Simulation summary

* tetragonal In(001) in I4/mmm, #139, 9.1 Å thick film: PBE (remark: doubtful) mean density of states in a window of roughly ±0.2 eV centred on E_F 0.564 states/eV per atom
* trigonal InGaAs₂ in P3m1, #156, neutral indium monovacancy (site 1 of 3), relative to the pure elements, supercell of 48 atoms: MACE-MPA-0 (machine-learned potential) ΔE_f 2.15 eV